Simulation summary

Crystal; Case; Functional; IAO partial charge of Rh [e]; Intrinsic atomic orbital charge on the ammonia ligand [e]; Average IAO charge per water ligand [e]; net IAO charge on coordinated hydroxide [e]; Intrinsic atomic orbital (IAO) charge of the most positive hydrogen [e]
[Rh(NH3)(OH)(H2O)4]²⁺ in aqueous solution; octahedral structure, 2S + 1 = 1; ωB97M-V/SMD//B3LYP-D4 with no outer waters; 1.35; 0.37; 0.20; -0.53; 0.449